Simulation summary

r²SCAN gives ilmenite-type ZnGeO3 in R-3 (+3% biaxial strain in the (11-20) plane) (remark: doubtful: a label or description may not fit the structure that was computed; without LO-TO splitting) a top optical phonon of 713 cm-1.
HSE gives scandium disilicide (ScSi2) in P21/m a theoretical band gap of 0.0 eV.
In experiments on CdSnAs2 (I-42d), the band gap is 0.26 eV (chalcopyrite, 0 K). HSE gives chalcopyrite cadmium tin arsenide in I-42d a theoretical band gap of 0.3 eV.
GGA-PBEsol gives CaO6SiTe in P-6c2 (+1.5% [0001] uniaxial strain) a static permittivity of 10.
r²SCAN predicts that Al3InSb5Tl in Imm2 has a hole mass (harmonic mean over directions) of 0.101 m_e.
CHGNet 0.3.0 (machine-learned potential) predicts that CrNiO3 in R-3 has a bulk modulus of 129 GPa.
HSE predicts that pyrite-type GeN2 has a theoretical band gap of 4.0 eV.
GGA-PBEsol predicts that CdNa2SeSiTe3 in Cm has a theoretical band gap of 0.4 eV.